Computed values

| Formula | Case | Method | Remark | Isotropic ²⁷Al hyperfine coupling a [MHz] | Axial ²⁷Al hyperfine coupling b (A∥ = a + 2b) [MHz] |
|---|---|---|---|---|---|
| sapphire (alumina) | defect pair of a substitutional Ga impurity at the Al site and a substitutional Y impurity at the Al site (Ga(Al)–Y(Al)), charge +1, spin 1/2, about C1 symmetry, nucleus: Al with 6 O at 1.83 to 1.95 Å, 1.93 Å from the atom with the most spin | DFT-HSE06 | the isotropic part lacks core polarization | -16.3 | 1.23 |